First-principles data

With transition-state theory on rev-vdW-DF2//r2SCAN+rVV10, we obtain for the reaction O-H* + MoCl5 → O-MoCl4* + HCl at a full inhibitor layer of acetylacetone (enol) (bound by Hacac + OH* → C5H7O2* + H2O; 3.1 per nm²) on a-Ta2O5 slab with 4.7 surface OH per nm² (cell footprint 1.27 nm², gas pressure set to 10 Pa) (remark: not checked against measurements; one patch of a glass that a learned potential made; the slab has a lower form; with estimated vibrations) a log k (base 10, k in s⁻¹) for the surface reaction from the adsorbed state at 400 °C of 3.9. Calculations on the reaction O-H* + Ru(C6H6)(chd) → O-Ru(chd)(C6H6·H)* (Ru(C6H6)(chd) = (benzene)(1,3-cyclohexadiene)ruthenium) on a-HfO2 slab with 6.7 surface OH per nm² (cell footprint 1.19 nm², gas pressure set to 10 Pa) with transition-state theory on rev-vdW-DF2//r2SCAN+rVV10 (remark: this method missed its lab check on sticking probabilities; a lower path may exist; one patch of a glass that a learned potential made; with estimated vibrations) yield a log k (base 10, k in s⁻¹) for the surface reaction from the adsorbed state at 250 °C of -5.6. Calculations on the reaction [C4H7O]* + Ru(EtCp)2 → EtCp* + [C4H7O]Ru(EtCp)* (Ru(EtCp)2 = bis(ethylcyclopentadienyl)ruthenium) at a full inhibitor layer of butanal (bound by butanal → C4H7O* + ½ H2; 4.0 per nm²) on bare tungsten(110) (cell footprint 1.48 nm², gas pressure set to 10 Pa) with transition-state theory on optB88-vdW//r2SCAN+rVV10 (remark: not checked against measurements; from a constrained structure, not a true saddle; with estimated vibrations) yield a log k (base 10, k in s⁻¹) for the surface reaction from the adsorbed state at 250 °C of -39.7. With transition-state theory on rev-vdW-DF2//r2SCAN+rVV10, we obtain for the reaction SiMe2(NMe2)2 → C6H17N2Si* + H* (by C-H scission, on the surface's metal atoms; SiMe2(NMe2)2 = bis(dimethylamino)dimethylsilane) on bare TiN(100) (1.16 nm² cell, gas at 10 Pa) (remark: this method missed its lab check on sticking probabilities; with estimated vibrations) a log k (base 10, k in s⁻¹) for the surface reaction from the adsorbed state at 250 °C of -3.4. With transition-state theory on HSE06-D3(BJ)//r2SCAN+rVV10, we obtain for the reaction Ge-H* + PH3 → Ge-PH2* + H2 on H-covered Si0.5Ge0.5(100)-(2×1) in which both atoms of every dimer carry one H each (cell footprint 1.22 nm², gas pressure set to 10 Pa) (remark: r2SCAN+rVV10 missed its lab check on sticking probabilities; one random arrangement of the alloy; with estimated vibrations) a log k (base 10, k in s⁻¹) for the surface reaction from the adsorbed state at 250 °C of -9.2. Calculations on the reaction [C11H19O2]* + HfCp(NMe2)3 → NMe2* + [C11H19O2]Hf(C5H5)(NMe2)2* (HfCp(NMe2)3 = (cyclopentadienyl)tris(dimethylamido)hafnium) at a full inhibitor layer of 2,2,6,6-tetramethyl-3,5-heptanedione (enol) (bound by Hthd + OH* → C11H19O2* + H2O; 1.4 per nm²), less one molecule per cell, on amorphous SiO2 with 4.1 OH per nm² (1.45 nm² cell, gas at 10 Pa) with transition-state theory on rev-vdW-DF2//r2SCAN+rVV10 (remark: not checked against measurements; an unconfirmed saddle; one patch of a glass that a learned potential made; the slab has a lower form; with estimated vibrations) yield a log k (base 10, k in s⁻¹) for the surface reaction from the adsorbed state at 250 °C of -19.6. With transition-state theory on optB88-vdW//r2SCAN+rVV10, we obtain for the reaction HfCl4 → HfCl3* + Cl* at a full inhibitor layer of acetylacetone (enol) (bound by Hacac → C5H7O2* + ½ H2; 2.7 per nm²) on bare Co(0001) (1.47 nm² cell, gas at 10 Pa) (remark: not checked against measurements; from a constrained structure, not a true saddle; the inhibitors move aside, over an unknown barrier; the top may be a constrained point on the way into the layer; with estimated vibrations) a log k (base 10, k in s⁻¹) for the surface reaction from the adsorbed state at 250 °C of 11.9. Calculations on the reaction Mo(CO)6 → Mo(CO)5* + CO at a full inhibitor layer of butyltrihydroxysilane (bound by Si(nBu)(OH)3 + OH* → SiC4H11O3* + H2O; 3.6 per nm²), less one molecule per cell, on amorphous Al2O3 with 7.2 OH per nm² (1.11 nm² cell, gas at 10 Pa) with transition-state theory on HSE06-D3(BJ)//r2SCAN+rVV10 (remark: not checked against measurements; one patch of a glass that a learned potential made; the slab has a lower form; with estimated vibrations) yield a log k (base 10, k in s⁻¹) for the surface reaction from the adsorbed state at 250 °C of -12.0. Calculations on the reaction O-H* + Ru(EtCp)2 → O-Ru(EtCp)* + EtCpH (Ru(EtCp)2 = bis(ethylcyclopentadienyl)ruthenium) at a full inhibitor layer of butylphosphonic acid (bound by BuPO3H2 + OH* → PC4H10O3* + H2O; 4.5 per nm²), less one molecule per cell, on monoclinic ZrO2(-111), hydroxylated (4.5 bridging OH per nm²) (cell footprint 1.33 nm², gas pressure set to 10 Pa) with transition-state theory on rev-vdW-DF2//r2SCAN+rVV10 (remark: not checked against measurements; from a constrained structure, not a true saddle; the reference layer relaxed to a lower form; with estimated vibrations) yield a log k (base 10, k in s⁻¹) for the surface reaction from the adsorbed state at 250 °C of -40.3. Calculations on the reaction Hf(OiPr)4 → Hf(OiPr)3* + OiPr* (Hf(OiPr)4 = tetraisopropoxohafnium) at a full inhibitor layer of butanethiol (bound by BuSH → C4H9S* + ½ H2; 5.7 per nm²), less one molecule per cell, on bare ruthenium(0001) (cell footprint 1.57 nm², gas pressure set to 10 Pa) with transition-state theory on rev-vdW-DF2//r2SCAN+rVV10 (remark: not checked against measurements; from a constrained structure, not a true saddle; with estimated vibrations) yield a log k (base 10, k in s⁻¹) for the surface reaction from the adsorbed state at 250 °C of -28.1. With transition-state theory on optB88-vdW//r2SCAN+rVV10, we obtain for the reaction [C4H9S]* + RuCp2 → C5H5* + [C4H9S]Ru(C5H5) (RuCp2 = bis(cyclopentadienyl)ruthenium) at a full inhibitor layer of butanethiol (bound by BuSH → C4H9S* + ½ H2; 6.1 per nm²), less one molecule per cell, on bare copper(111) (cell footprint 1.48 nm², gas pressure set to 10 Pa) (remark: not checked against measurements; from a constrained structure, not a true saddle; the products lie above the transition state; the top may be a constrained point on the way into the layer; with estimated vibrations) a log k (base 10, k in s⁻¹) for the surface reaction from the adsorbed state at 250 °C of -9.8. With transition-state theory on rev-vdW-DF2//r2SCAN+rVV10, we obtain for the reaction O-[C4H12NSi]* + MoO2Cl2 → O-MoOCl2(O[C4H12NSi])* at a full inhibitor layer of bis(dimethylamino)dimethylsilane (bound by SiMe2(NMe2)2 + H* → SiC4H12N* + C2H7N; 2.0 per nm²) on β-Si3N4(0001) surface with OH and NH densities of 6.0 and 6.0 nm⁻², respectively (cell footprint 1.50 nm², gas pressure set to 10 Pa) (remark: not checked against measurements; from a constrained structure, not a true saddle; the slab has a lower form; with estimated vibrations) a log k (base 10, k in s⁻¹) for the surface reaction from the adsorbed state at 400 °C of -5.1. Calculations on the reaction Ru(tmm)(CO)3 → Ru(tmm)(CO)2* + CO (Ru(tmm)(CO)3 = tricarbonyl(trimethylenemethane)ruthenium) at a full inhibitor layer of trimethoxy(propyl)silane (bound by Si(nPr)(OMe)3 + H* → SiC5H13O2* + CH4O; 2.0 per nm²) on a-TiO2 slab with 4.1 surface OH per nm² (cell footprint 1.46 nm², gas pressure set to 10 Pa) with transition-state theory on ωB97M-V//r2SCAN+rVV10 (remark: not checked against measurements; its electronic state is in doubt; one patch of a glass that a learned potential made; with estimated vibrations) yield a log k (base 10, k in s⁻¹) for the surface reaction from the adsorbed state at 250 °C of -3.7. With transition-state theory on optB88-vdW//r2SCAN+rVV10, we obtain for the reaction O-H* + HfCl4 → O-HfCl3* + HCl at a full inhibitor layer of (dimethylamino)trimethylsilane (bound by SiMe3(NMe2) + H* → SiC3H9* + C2H7N; 3.4 per nm²), less one molecule per cell, on a-InGaZnO4 slab with 6.9 surface OH per nm² (cell footprint 1.16 nm², gas pressure set to 10 Pa) (remark: not checked against measurements; from a constrained structure, not a true saddle; one patch of a glass that a learned potential made; the rate leaves out the wait in a deeper state, so may be far too fast; the slab has a lower form; the top may be a constrained point on the way into the layer; with estimated vibrations) a log k (base 10, k in s⁻¹) for the surface reaction from the adsorbed state at 250 °C of 8.5. Calculations on the reaction Ge-H* + SiH2Cl2 → Ge-SiH2Cl* + HCl on 2×1-reconstructed Ge(100) with both atoms of each dimer terminated by one H apiece (cell footprint 1.28 nm², gas pressure set to 10 Pa) with transition-state theory on rev-vdW-DF2//r2SCAN+rVV10 (remark: this method missed its lab check on sticking probabilities; with estimated vibrations) yield a log k (base 10, k in s⁻¹) for the surface reaction from the adsorbed state at 250 °C of -1.8. Calculations on the reaction [C4H7O]* + Mo(CO)6 → [C4H7O]Mo(CO)5* + CO at a full inhibitor layer of butanal (bound by butanal → C4H7O* + ½ H2; 5.9 per nm²), less one molecule per cell, on bare molybdenum(110) (cell footprint 1.54 nm², gas pressure set to 10 Pa) with transition-state theory on rev-vdW-DF2//r2SCAN+rVV10 (remark: not checked against measurements; a higher saddle may lie on the way; an unconfirmed saddle; with estimated vibrations) yield a log k (base 10, k in s⁻¹) for the surface reaction from the adsorbed state at 250 °C of -15.7. With transition-state theory on rev-vdW-DF2//r2SCAN+rVV10, we obtain for the reaction [C4H9O3P]H* + Ru(EtCp)2 → [C4H9O3P]Ru(EtCp)* + EtCpH (Ru(EtCp)2 = bis(ethylcyclopentadienyl)ruthenium) at a full inhibitor layer of butylphosphonic acid (bound by BuPO3H2 + H* → PC4H10O3* + H2; 5.1 per nm²) on 2×1-reconstructed Si(100) with both atoms of each dimer terminated by one H apiece (cell footprint 1.18 nm², gas pressure set to 10 Pa) (remark: not checked against measurements; from a constrained structure, not a true saddle; with estimated vibrations) a log k (base 10, k in s⁻¹) for the surface reaction from the adsorbed state at 250 °C of -54.5.